B4N3As (space group Pmm2), +1% biaxial strain in the (100) plane, other dimensions held / PBE+D4 / density of electronic states g(E) within roughly 0.2 eV on either side of the Fermi level: 0.051 states/eV per atom
Fe3PdN (space group Pm-3m) / GGA-PBEsol / density of electronic states g(E) within roughly 0.2 eV on either side of the Fermi level: 0.880 states/eV per atom / degree of spin polarisation around E_F: -58.79 % / largest on-site spin moment: 2.504 Bohr magnetons
calcite-type vanadium borate (space group R-3c), without spin polarization / vdW-DF-C09 / density of electronic states g(E) within roughly 0.2 eV on either side of the Fermi level: 1.324 states/eV per atom / energy relative to the solution obtained from ferromagnetic initial spins: 725.4 meV per V atom
orthorhombic La2Au3Sb (space group Pmm2), -0.5% (001) biaxial strain / GGA-PBE / density of electronic states g(E) within roughly 0.2 eV on either side of the Fermi level: 0.537 states/eV per atom / strain energy: 0.494 meV atom⁻¹ / mean in-plane stress σ_∥ (positive = tensile): -0.503 GPa
orthorhombic LaYPt4Si4 (space group Cmmm), +1% strain applied along the [100] axis / r2SCAN meta-GGA / density of electronic states g(E) within roughly 0.2 eV on either side of the Fermi level: 0.329 states/eV per atom / strain energy: 0.230 meV atom⁻¹ / uniaxial stress (+ tensile, − compressive): 0.654 GPa
hexagonal ordered Ta0.5Nb0.5N (space group P-6m2), +2.4% (10-10) biaxial strain / WC / density of electronic states g(E) within roughly 0.2 eV on either side of the Fermi level: 0.185 states/eV per atom / mean Fermi velocity ⟨v_F⟩: 4.172 10⁵ m/s
hexagonal SbSe (space group P63/mmc) / GGA-PBE (remark: doubtful) / density of electronic states g(E) within roughly 0.2 eV on either side of the Fermi level: 0.481 states/eV per atom / mean Fermi velocity ⟨v_F⟩: 7.603 10⁵ m/s
ZrNbCl6 (space group Fm-3m) / RPBE / density of electronic states g(E) within roughly 0.2 eV on either side of the Fermi level: 0.714 states/eV per atom
orthorhombic Y2Mn2AlSb (space group Amm2) / GGA-PBEsol / density of electronic states g(E) within roughly 0.2 eV on either side of the Fermi level: 1.251 states/eV per atom / degree of spin polarisation around E_F: -28.54 % / largest on-site spin moment: 2.792 Bohr magnetons
InGa2PBi2 (space group I-4m2), +3% biaxial strain in the (001) plane / rev-vdW-DF2 / density of electronic states g(E) within roughly 0.2 eV on either side of the Fermi level: 0.163 states/eV per atom
rhombohedral Zn2AsBr (space group R-3m) / rSCAN / density of electronic states g(E) within roughly 0.2 eV on either side of the Fermi level: 0.166 states/eV per atom / mean Fermi velocity ⟨v_F⟩: 7.045 10⁵ m/s
tetragonal Ba2IrO4 (space group I4/mmm) / GGA-PBE / density of electronic states g(E) within roughly 0.2 eV on either side of the Fermi level: 0.562 states/eV per atom
L10 NiFe, +2% (001) biaxial strain / GGA-PBEsol / density of electronic states g(E) within roughly 0.2 eV on either side of the Fermi level: 0.653 states/eV per atom / mean Fermi velocity ⟨v_F⟩: 4.330 10⁵ m/s / degree of spin polarisation around E_F: -48.19 % / largest on-site spin moment: 2.600 Bohr magnetons / mean in-plane stress σ_∥ (positive = tensile): 5.674 GPa; vs measured: unstrained Fe0.5Ni0.5 (alloy, Fm-3m): ordered moment 2.54 μB (single crystal, for Fe, 300 K, disordered, neutron scattering)
rock salt tantalum nitride / WC / density of electronic states g(E) within roughly 0.2 eV on either side of the Fermi level: 0.408 states/eV per atom
Au (space group Fm-3m) / GGA-PBE / density of electronic states g(E) within roughly 0.2 eV on either side of the Fermi level: 0.293 states/eV per atom / mean Fermi velocity ⟨v_F⟩: 13.24 10⁵ m/s / G_H: 19.49 GPa / polycrystalline Young's modulus (Hill): 55.87 GPa / elastic stiffness constant C11: 154.7 GPa / elastic stiffness constant C12: 132.2 GPa; vs measured: shear modulus 27.6 GPa (polycrystal, wire, torsional vibration), Young's modulus 80 GPa (fcc, 293 K), C11 186 GPa (single crystal, 298 K, adiabatic), C12 161 GPa (single crystal, 298 K)
Ti2MoN3 (space group P-3m1) / AM05 / density of electronic states g(E) within roughly 0.2 eV on either side of the Fermi level: 0.505 states/eV per atom